## amorphous indium gallium zinc oxide with an atomic ratio of In:Ga:Zn = 5:1:6, no defects
r2SCAN ΔSCF results
remark: such values missed their lab check; a learned potential made the glass
change in the mean binding-energy difference O 1s less Ga 2p (relative to crystalline β-Ga2O3, mean over 4 quenched samples): -0.43 eV
change in the mean binding-energy difference O 1s less Ga 2p (relative to crystalline β-Ga2O3, lowest of 4 quenched samples): -0.52 eV
change in the mean binding-energy difference O 1s less Ga 2p (relative to crystalline β-Ga2O3, highest of 4 quenched samples): -0.27 eV
1σ variation of the shift in mean ΔBE(O 1s − Ga 2p) across 4 quenched models: 0.11 eV
change in the mean binding-energy difference O 1s less In 3d (relative to crystalline In2O3, mean over 4 quenched samples): -0.03 eV
change in the mean binding-energy difference O 1s less In 3d (relative to crystalline In2O3, lowest of 4 quenched samples): -0.05 eV

## low-density amorphous InGaZnO4 (5.24 g/cm³), no defects
LAK ΔSCF on r2SCAN geometries results
remark: such values missed their lab check; a learned potential made the glass
change in the mean binding-energy difference O 1s less Ga 2p (relative to crystalline β-Ga2O3, mean over 8 quenched samples): -0.20 eV
change in the mean binding-energy difference O 1s less Ga 2p (relative to crystalline β-Ga2O3, lowest of 8 quenched samples): -0.26 eV
change in the mean binding-energy difference O 1s less Ga 2p (relative to crystalline β-Ga2O3, highest of 8 quenched samples): -0.10 eV
1σ variation of the shift in mean ΔBE(O 1s − Ga 2p) across 8 quenched models: 0.05 eV
change in the mean binding-energy difference O 1s less In 3d (relative to crystalline In2O3, mean over 8 quenched samples): 0.16 eV
change in the mean binding-energy difference O 1s less In 3d (relative to crystalline In2O3, lowest of 8 quenched samples): 0.01 eV

## amorphous indium gallium zinc oxide with an atomic ratio of In:Ga:Zn = 4:1:1, no defects
r2SCAN ΔSCF results
remark: such values missed their lab check; a learned potential made the glass
change in the mean binding-energy difference O 1s less Ga 2p (relative to crystalline β-Ga2O3, mean over 4 quenched samples): -0.41 eV
change in the mean binding-energy difference O 1s less Ga 2p (relative to crystalline β-Ga2O3, lowest of 4 quenched samples): -0.51 eV
change in the mean binding-energy difference O 1s less Ga 2p (relative to crystalline β-Ga2O3, highest of 4 quenched samples): -0.32 eV
1σ variation of the shift in mean ΔBE(O 1s − Ga 2p) across 4 quenched models: 0.07 eV
change in the mean binding-energy difference O 1s less In 3d (relative to crystalline In2O3, mean over 4 quenched samples): 0.01 eV
change in the mean binding-energy difference O 1s less In 3d (relative to crystalline In2O3, lowest of 4 quenched samples): -0.09 eV

## amorphous Ga-Zn oxide (Ga:Zn = 1:1), defect-free, quenched sample 2
LAK ΔSCF on r2SCAN geometries results
remark: such values missed their lab check; a learned potential made the glass
Δ[E_B(O 1s) − E_B(Ga 2p)] (mean binding energies, relative to crystalline β-Ga2O3): -0.15 eV
shift in mean XPS binding energy difference (O 1s − Zn 2p), referenced to crystalline ZnO: -0.26 eV

## gallium zinc oxide (amorphous, 2 Ga per 1 Zn), non-defective cell, melt-quench realization 1
r2SCAN ΔSCF results
remark: such values missed their lab check; a learned potential made the glass
Δ[E_B(O 1s) − E_B(Ga 2p)] (mean binding energies, relative to crystalline β-Ga2O3): -0.11 eV
shift in mean XPS binding energy difference (O 1s − Zn 2p), referenced to crystalline ZnO: -0.08 eV

## amorphous indium gallium zinc oxide with an atomic ratio of In:Ga:Zn = 5:1:3, no defects
LAK ΔSCF on r2SCAN geometries results
remark: such values missed their lab check; a learned potential made the glass
change in the mean binding-energy difference O 1s less Ga 2p (relative to crystalline β-Ga2O3, mean over 4 quenched samples): -0.41 eV
change in the mean binding-energy difference O 1s less Ga 2p (relative to crystalline β-Ga2O3, lowest of 4 quenched samples): -0.57 eV
change in the mean binding-energy difference O 1s less Ga 2p (relative to crystalline β-Ga2O3, highest of 4 quenched samples): -0.25 eV
1σ variation of the shift in mean ΔBE(O 1s − Ga 2p) across 4 quenched models: 0.13 eV
change in the mean binding-energy difference O 1s less In 3d (relative to crystalline In2O3, mean over 4 quenched samples): 0.01 eV
change in the mean binding-energy difference O 1s less In 3d (relative to crystalline In2O3, lowest of 4 quenched samples): -0.05 eV

## amorphous indium gallium zinc oxide with an atomic ratio of In:Ga:Zn = 2:1:1, no defects
HSE06 ΔSCF on r2SCAN geometries results
remark: such values missed their lab check; a learned potential made the glass
change in the mean binding-energy difference O 1s less Ga 2p (relative to crystalline β-Ga2O3, mean over 7 quenched samples): -0.35 eV
change in the mean binding-energy difference O 1s less Ga 2p (relative to crystalline β-Ga2O3, lowest of 7 quenched samples): -0.44 eV
change in the mean binding-energy difference O 1s less Ga 2p (relative to crystalline β-Ga2O3, highest of 7 quenched samples): -0.25 eV
1σ variation of the shift in mean ΔBE(O 1s − Ga 2p) across 7 quenched models: 0.07 eV
change in the mean binding-energy difference O 1s less In 3d (relative to crystalline In2O3, mean over 7 quenched samples): 0.00 eV
change in the mean binding-energy difference O 1s less In 3d (relative to crystalline In2O3, lowest of 7 quenched samples): -0.05 eV

## amorphous form of Ga2O3, non-defective cell, melt-quench realization 3
HSE06 ΔSCF on r2SCAN geometries results
remark: such values missed their lab check; a learned potential made the glass
Δ[E_B(O 1s) − E_B(Ga 2p)] (mean binding energies, relative to crystalline β-Ga2O3): -0.09 eV

## amorphous indium gallium zinc oxide with an atomic ratio of In:Ga:Zn = 10:1:1, no defects
r2SCAN ΔSCF results
remark: such values missed their lab check; a learned potential made the glass
change in the mean binding-energy difference O 1s less Ga 2p (relative to crystalline β-Ga2O3, mean over 4 quenched samples): -0.44 eV
change in the mean binding-energy difference O 1s less Ga 2p (relative to crystalline β-Ga2O3, lowest of 4 quenched samples): -0.54 eV
change in the mean binding-energy difference O 1s less Ga 2p (relative to crystalline β-Ga2O3, highest of 4 quenched samples): -0.34 eV
1σ variation of the shift in mean ΔBE(O 1s − Ga 2p) across 4 quenched models: 0.09 eV
change in the mean binding-energy difference O 1s less In 3d (relative to crystalline In2O3, mean over 4 quenched samples): -0.10 eV
change in the mean binding-energy difference O 1s less In 3d (relative to crystalline In2O3, lowest of 4 quenched samples): -0.16 eV